crystal; case; theory; remark; reacting H-N distance at the transition state [angstrom]; reacting Hf-O distance at the transition state [angstrom]; reacting O-H distance at the transition state [angstrom]; reacting Hf-N distance at the transition state [angstrom]
amorphous HfO2 with 6.7 OH/nm²; "reaction O-H* + Hf(NEtMe)4 → O-Hf(NEtMe)3* + HNEtMe (Hf(NEtMe)4 = tetrakis(ethylmethylamido)hafnium) at a full inhibitor layer of butylphosphonic acid (bound by BuPO3H2 + OH* → PC4H10O3* + H2O; 3.3 per nm²), less one molecule per cell,, 1.19 nm² supercell"; r²SCAN+rVV10; one patch of a glass that a learned potential made; 1.03; 3.04; 1.90; 2.28